Computed values

Q: What does HSE06 ΔSCF give for an N atom (bonded to 1 Si at 1.79 Å and 3 Ga at 1.98 to 2.03 Å; bonded to the added Si; 1.5 Å into the GaN from the interface at the Ga face (0001) of GaN) at a Ga dangling bond (backed by three N) with Si in place of the Ga (charge +1; spin moment 1 μB; 1.0 Å into the GaN from the interface at the Ga face (0001) of GaN) in a stack of Al2SiO5-covered GaN(0001) (remark: atoms' shifts narrowly missed their lab check; one small model of the interface; the mean of any spin-split line)?
A: The core-level N 1s binding-energy shift (relative to the same atom without the defect) is 1.15 eV.

Q: What does RPBE-D3//r²SCAN+rVV10 give for CO/diamond(100)-2×1 (bare, symmetric dimers) (adsorbed without dissociation, 0.99/nm²) (remark: the same calculation in r2SCAN+rVV10 missed its lab check)?
A: The adsorption energy (negative if bound) is -1.25 eV.

Task: estimate the rev-vdW-DF2 on r²SCAN+rVV10 geometries result for the reaction Si-N + HCl → Si-Cl + H-N of one molecule with one Si-N bond in non-crystalline Hf2Si2O5N2 (one 1.7 Å bond picked for low TS energy, with 3 O and 1 N on the attacked Si and 2 Si and 2 Hf on the leaving N, whose other bonds make 88°, 121° and 142° with the reacting bond) (remark: not checked against measurements; a learned potential made the glass; the search is unsure in glasses with a metal).
Answer: energy of the molecule beside the bond before it reacts (relative to the free gas and the empty glass) 0.38 eV

Q: What does r²SCAN+rVV10 give for an m-ZrO2 (111) slab in vacuum (P21/c, 6 cation layers) (bare, doped with 2 N for O and 1 O vacancy per 49 Å² cell, dopants in the outermost cation layer) (remark: not checked against measurements)?
A: The solution energy (taking up NH3 and giving off H2O) is 2.688 eV per N and the change on doping in the vacuum-level step (face near the dopants minus far face) is -0.68 eV.

Q: What does ωB97X-D3(BJ) give for gaseous Co(CO)2(NO)(NMe3)⁺ (doublet, cation of: dicarbonyl(nitrosyl)(trimethylamine)cobalt)?
A: The Hirshfeld spin population on each carbonyl ligand is 0.01, the Hirshfeld spin population on the nitrosyl ligand is -0.82 and the Hirshfeld spin population on the trimethylamine ligand is 0.06.

Task: estimate the PBE0-D3(BJ)//ωB97X-D3(BJ) result for gaseous Co(CO)(NO)(thf) (name: carbonyl(nitrosyl)(tetrahydrofuran)cobalt) (remark: not checked against measurements; not a one-electron transition, so may not be a spectrum's first strong band).
Answer: anion vertical detachment energy (the anion is in loosely held pieces) 2.23 eV

Q: What does LAK on r²SCAN geometries give for an O atom (bonded to 1 In, 1 Ga and 2 Zn; to 1 In, 1 Ga and 1 Zn without the defect; 2.69 Å from the defect) at interstitial H (charge -1; as a hydroxyl; nearest metals Ga at 2.3 Å, Zn at 2.6 Å, Ga at 2.6 Å, In at 2.8 Å and In at 2.8 Å) in amorphous In-Ga-Zn oxide (In:Ga:Zn = 2:1:3) (remark: such values missed their lab check; a learned potential made the glass; metals trap two of the electrons, and in HSE06 such forms are almost never as stable as charge +1; includes a lasting rearrangement of the glass; the sign means little, as η is near 1)?
A: The quadrupole coupling C_Q of ¹⁷O is 2.47 MHz.

Task: estimate the DD-PBE0 on HSE06 geometries result for Te on the O site (Te_O) in baddeleyite-type HfO2 (charge -1, spin 1/2, on the O site with 3 Hf at a mean 2.08 Å, about C1 symmetry, nucleus: Hf with 7 O at 2.05 to 2.28 Å, 5.45 Å from the atom with the most spin).
Answer: net spin on the atom (in its Voronoi cell) 0.005 electrons